{"compound": "tetragonal Th4CuAg3As4O4", "space_group": "I-42m", "method": "r²SCAN", "mixing enthalpy with respect to P4/nmm ThCuAsO and P4/nmm ThAgAsO [meV per atom]": 15.50}